DFT results

Formula & Space group & System & Method & Remark & Highest Γ-point phonon frequency [cm-1] \\
\hline
ordered Rb$_2$S$_{0.5}$Se$_{0.5}$ & P4/mmm, #123 & - & r²SCAN+D4 & without LO-TO splitting & 161 \\
Al4N3P & Pm & +3% biaxial strain in the (001) plane, other dimensions held & r²SCAN & without LO-TO splitting & 685 \\